First-principles data

* α-cristobalite SiO2(101) with 4.9 single silanols per nm², those unreacted O-H bonds that were held in place (5 per cell) around the step O-SiMe3* + SiH2Cl2 → O-SiH2Cl* + SiMe3Cl (earlier: SiMe3(NMe2) binds at O-H and loses NMe2 as HNMe2), 1.6 nm² cell: finite-field PBEsol (remark: not checked against measurements; the product may have lower forms; each bond is taken as a local mode) summed infrared intensity of their stretches (after the step, field normal to the surface) 27 km/mol
* β-phase Si₃N₄ (0001) surface with areal densities of 6.0 NH₂/nm² and 6.0 NH/nm², those unreacted N-H bonds that were held in place (20 per cell) around the step N-H* + Ru(EtCp)(dmpd) → N-Ru(EtCp)* + Hdmpd (dmpd = 2,4-dimethylpentadienyl), cell covering 1.5 square nanometres: finite-field PBEsol (remark: not checked against measurements; each bond is taken as a local mode) summed infrared intensity of their stretches (before the step, field normal to the surface) 212 km/mol
* Ge(100)-(2×1), with one H on each dimer atom, those unreacted Ge-H bonds that were held in place (6 per cell) around the step Ge-H* + HfCl4 → Ge-HfCl3* + HCl, 1.3 nm² cell: finite-field PBEsol (remark: not checked against measurements; the product may have lower forms; each bond is taken as a local mode) summed infrared intensity of their stretches (after the step, field normal to the surface) 79 km/mol
* Si(100)-(2×1), with one H on each dimer atom, those unreacted Si-H bonds that were held in place (2 per cell) around the step Si-H* + Ru(EtCp)(dmpd) → Si-Ru(EtCp)* + Hdmpd (dmpd = 2,4-dimethylpentadienyl), 1.2 nm² cell: finite-field PBEsol (remark: not checked against measurements; the product may have lower forms; each bond is taken as a local mode) summed infrared intensity of their stretches (after the step, field normal to the surface) 16 km/mol